First-principles data

Task: estimate the B3LYP-D4/C-PCM result for the second transition state in the aqueous cleavage of the Si-N bond of Si(NHSiH3)(OH)2-NHSiH3 (a cluster model of silicon nitride) by HF with H3O⁺ (3 further explicit waters, etchant at 1 mol/L, its parts already together, associative path; at this point: H transfer).
Answer: Si–N distance to the leaving group 1.808 angstrom and absolute value of the imaginary frequency 976 cm⁻¹

Task: estimate the ωB97X-D3(BJ) result for the reactant complex of the gas-phase reaction Si(CH3)2(N(CH3)2)2 + Si(OH)(OSiH3)3 → Si(OH)(CH3)2(N(CH3)2) + Si(OSiH3)3(N(CH3)2) (singlet; second reactant: a molecular model of a lone silanol; surface modeled: silica).
Answer: r_Si–N (bond formed during the reaction) 3.77 angstrom and Si-N Mayer bond order (bond formed by the reaction) 0.00

Task: estimate the B3LYP-D4/C-PCM result for the first transition state in the aqueous cleavage of the Si-N bond of SiF2-NH in the ring SiF2NH(SiH2NH)2 (a cluster model of silicon nitride) by F⁻ (3 further explicit waters, etchant at 1 mol/L, associative path; at this point: Si-O forms and H transfer).
Answer: Si–N distance to the leaving group 1.715 angstrom, absolute value of the imaginary frequency 134 cm⁻¹, forming Si–O bond distance 2.423 angstrom and bond angle between the attacking and departing groups 80 °

Task: estimate the ωB97X-D3(BJ) result for the product complex of the gas-phase silylation Ta((CH3)3CN)(N(CH3)2)3 + Si2H6 → Ta((CH3)3CN)(N(CH3)2)2(SiH3) + SiH3N(CH3)2 (singlet).
Answer: r_Si–N (bond formed during the reaction) 1.79 angstrom and Si-N Mayer bond order (bond formed by the reaction) 0.86

Task: estimate the B3LYP-D4/C-PCM result for the first transition state in the aqueous cleavage of the Si-N bond of Si(NHSiH3)3-NH2 (a cluster model of silicon nitride) by water (helped by acetic acid) (3 further explicit waters, etchant at 1 mol/L, associative path; at this point: Si-O forms).
Answer: Si–N distance to the leaving group 1.916 angstrom, absolute value of the imaginary frequency 71 cm⁻¹, forming Si–O bond distance 2.242 angstrom and bond angle between the attacking and departing groups 177 °

Task: estimate the B3LYP-D4/C-PCM result for the first intermediate in the aqueous cleavage of the Si-N bond of Si(NHSiH3)2(OH)-NHSiH3 (a cluster model of silicon nitride) by water (helped by NH4⁺) (3 further explicit waters, etchant at 1 mol/L, associative path; at this point: adduct).
Answer: Si–N distance to the leaving group 1.733 angstrom

Q: What does B3LYP-D4/C-PCM give for the fourth intermediate in the aqueous cleavage of the Si-N bond of Si(NH2)3-NHSiH3 (a cluster model of silicon nitride) by two HF (3 further explicit waters, etchant at 1 mol/L, its parts already together, associative path; at this point: adduct)?
A: The Si–N distance to the leaving group is 1.946 angstrom.

Q: What does B3LYP-D4/C-PCM give for the intermediate in the aqueous cleavage of the Si-N bond of Si(NHSiH3)3-NH2 (a cluster model of silicon nitride) by H2PO4⁻ (3 further explicit waters, etchant at 1 mol/L, associative path; at this point: adduct)?
A: The Si–N distance to the leaving group is 2.090 angstrom, the new Si–O bond length is 1.782 angstrom and the bond angle between the newly attached and departing groups is 175 °.

Q: What does ωB97X-D3(BJ) give for the transition state of the gas-phase reaction Si(CH3)3(N(CH3)2) + Si(NH2)4 → Si(CH3)3(NH2) + Si(NH2)3(N(CH3)2) (singlet path, step 2 of 2; second reactant: a molecular model of an amino group; surface modeled: silicon nitride)?
A: The Si-N distance (shorter bond that the reaction breaks) is 1.97 Å, the Si-N Mayer bond order (shorter bond that the reaction breaks) is 0.72, the Si-N distance (longer bond that the reaction breaks) is 2.01 Å, the Si-N Mayer bond order (longer bond that the reaction breaks) is 0.63, the internuclear distance R(Si–N) for the shorter bond formed on going from reactants to products is 1.90 angstrom and the Mayer bond order of the shorter Si-N bond formed in the reaction is 0.70.

Q: What does B3LYP-D4/C-PCM give for the third transition state in the aqueous cleavage of the Si-N bond of Si(OH)3-NHSi(OH)3 (a cluster model of silicon nitride) by F⁻ (3 further explicit waters, etchant at 1 mol/L, associative path; at this point: Si-N breaks and H transfer)?
A: The Si–N distance to the leaving group is 2.718 angstrom and the absolute value of the imaginary frequency is 103 cm⁻¹.

Task: estimate the B3LYP-D4/C-PCM result for the second intermediate minimum on the reaction path for Si–N bond rupture by H2O with H₂SO₄ assistance in the water-solvated SiN_x model cluster Si(NH₂)₃-NH₂ (3 further explicit waters, etchant at 1 mol/L, its parts already together, associative path; at this point: adduct).
Answer: Si–N distance to the leaving group 1.957 angstrom, new Si–O bond length 1.659 angstrom and bond angle between the newly attached and departing groups 88 °

Q: What does B3LYP-D4/C-PCM give for the fourth intermediate in the aqueous cleavage of the Si-N bond of Si(NHSiH3)3-NH2 (a cluster model of silicon nitride) by HF with H3PO4 (3 further explicit waters, etchant at 1 mol/L, its parts already together, associative path; at this point: adduct)?
A: The Si–N distance to the leaving group is 1.971 angstrom, the new Si–F bond length is 1.729 angstrom and the bond angle between the newly attached and departing groups is 177 °.

Q: What does B3LYP-D4/C-PCM give for the second saddle point along the path for aqueous-phase Si–N cleavage by HF₂⁻ in a Si(NH₂)₂F–NHSiH₃ cluster representing silicon nitride (3 further explicit waters, etchant at 1 mol/L, associative path; at this point: Si-F forms)?
A: The Si–N distance to the leaving group is 1.754 angstrom, the absolute value of the imaginary frequency is 103 cm⁻¹, the forming Si–F bond distance is 2.369 angstrom and the bond angle between the attacking and departing groups is 173 °.

Q: What does B3LYP-D4/C-PCM give for the second intermediate in the aqueous cleavage of the Si-N bond of SiH(NH2)2-NHSiH3 (a cluster model of hydrogen-rich nitride or polysilazane) by water (helped by H3PO4) (3 further explicit waters, etchant at 1 mol/L, associative path; at this point: adduct)?
A: The Si–N distance to the leaving group is 1.723 angstrom, the new Si–O bond length is 1.672 angstrom and the bond angle between the newly attached and departing groups is 122 °.

Task: estimate the ωB97X-D3(BJ) result for the gas-phase ligand exchange Si(CH3)3(N(CH3)2) + SiH2Cl2 → SiCl(CH3)3 + SiH2ClN(CH3)2.
Answer: Si–N bond distance (reacting bond, first reactant) 1.74 angstrom, MBO of the reacting Si–N bond in reactant 1 1.07, Hirshfeld stockholder charge of the first reactant's silicon atom 0.41 e, bond distance d(Si–Cl) (reactant 2, reacting bond) 2.04 angstrom, BO_Mayer(Si–Cl) of the reacting bond in reactant 2 1.18 and silicon partial charge in reactant 2 (Hirshfeld scheme) 0.35 e

Q: What does B3LYP-D4/C-PCM give for the 2nd Si-N scission intermediate (Si nitride model cluster: Si(NH₂)₃-NHSiH₃, etchant: H₃PO₄, solvent: water) (3 further explicit waters, etchant at 1 mol/L, associative path; at this point: adduct)?
A: The Si–N distance to the leaving group is 1.726 angstrom, the new Si–O bond length is 1.675 angstrom and the bond angle between the newly attached and departing groups is 116 °.

Task: estimate the B3LYP-D4/C-PCM result for the fifth intermediate in the aqueous cleavage of the Si-N bond of Si(NH2)2F-NHSiH3 (a cluster model of silicon nitride) by acid hydrolysis with H3O⁺ (6 further explicit waters, etchant at 1 mol/L, associative path; at this point: adduct).
Answer: Si–N distance to the leaving group 1.811 angstrom

Q: What does B3LYP-D4/C-PCM give for the second intermediate in the aqueous cleavage of the Si-N bond of SiF3-NHSiH3 (a cluster model of silicon nitride) by H2PO4⁻ (3 further explicit waters, etchant at 1 mol/L, associative path; at this point: adduct)?
A: The Si–N distance to the leaving group is 1.939 angstrom, the new Si–O bond length is 1.644 angstrom and the bond angle between the newly attached and departing groups is 89 °.

Q: What does B3LYP-D4/C-PCM give for the first intermediate in silicon nitride etching by aqueous HCl, modeled as Si-N cleavage in the Si(NH₂)₂F-NHSiH₃ cluster (3 further explicit waters, etchant at 1 mol/L, its parts already together, associative path; at this point: adduct)?
A: The Si–N distance to the leaving group is 1.721 angstrom, the new Si–O bond length is 1.854 angstrom and the bond angle between the newly attached and departing groups is 90 °.

Q: What does B3LYP-D4/C-PCM give for the sixth transition state in the aqueous cleavage of the Si-N bond of Si(NH2)3-N(CH3)SiH3 (a cluster model of SiCN) by HF with H3O⁺ (3 further explicit waters, etchant at 1 mol/L, its parts already together, associative path; at this point: Si-N breaks)?
A: The Si–N distance to the leaving group is 2.758 angstrom and the absolute value of the imaginary frequency is 80 cm⁻¹.

Q: What does ωB97X-D3(BJ) give for the transition state of the gas-phase silylation Si(CH3)3(N(CH3)2) + SiH4 → CH3Si(CH3)2SiH3 + HN(CH3)2 (singlet pathway)?
A: The interatomic distance R(Si-N) of the cleaving bond is 1.93 angstrom, the MBO of the breaking Si–N bond is 0.68, the interatomic distance R(H-Si) of the cleaving bond is 2.36 angstrom, the MBO of the breaking H–Si bond is 0.18, the Si–Si bond-forming distance is 2.98 angstrom and the Mayer bond order of the nascent Si–Si bond is 0.45.

Q: What does B3LYP-D4/C-PCM give for the seventh intermediate in the aqueous cleavage of the Si-N bond of SiH(NH2)2-NHSiH3 (a cluster model of hydrogen-rich nitride or polysilazane) by water (helped by H3PO4) (3 further explicit waters, etchant at 1 mol/L, associative path; at this point: adduct)?
A: The Si–N distance to the leaving group is 2.001 angstrom, the new Si–O bond length is 1.649 angstrom and the bond angle between the newly attached and departing groups is 93 °.

Task: estimate the B3LYP-D4/C-PCM result for the fourth transition state in the aqueous cleavage of the Si-N bond of Si(NH2)2F-NH2 (a cluster model of silicon nitride) by F⁻ (3 further explicit waters, etchant at 1 mol/L, associative path; at this point: Si-N breaks).
Answer: Si–N distance to the leaving group 2.904 angstrom and absolute value of the imaginary frequency 85 cm⁻¹

Q: What does B3LYP-D4/C-PCM give for the fourth transition state in the aqueous cleavage of the Si-N bond of SiF3-NH2 (a cluster model of silicon nitride) by water (3 further explicit waters, in pure water, associative path; at this point: Si-N breaks)?
A: The Si–N distance to the leaving group is 2.859 angstrom and the absolute value of the imaginary frequency is 156 cm⁻¹.